Computed values

Within r²SCAN, a (10-12) slab of KNbTe2 (P63/mmc) is found to have an electron work function of 3.41 eV.
Within r²SCAN, a (10-1) slab of Ca6RuBi2 (P21/c) is found to have an electron work function of 2.75 eV.
A (041) slab of Ta2Nb6B (Cmcm) was studied in r²SCAN, where its electron work function equals 3.66 eV.
A (100) slab of ScCo4In (F-43m) was studied in r²SCAN, where its electron work function equals 3.34 eV.
A (102) slab of MgAl3 (P4/mmm) was studied in r²SCAN, where its electron work function equals 3.92 eV.
Within r²SCAN, a (10-1) slab of Y6N5 (C2/m) is found to have an electron work function of 2.23 eV.
The (110) surface of Cu6AgAu6 (I4/mmm) was studied in r²SCAN, where its electron work function equals 4.78 eV.
A (10-12) slab of Sc2Nb2SnC3 (P63/mmc) was studied in PBEsol, where its electron work function equals 3.25 eV.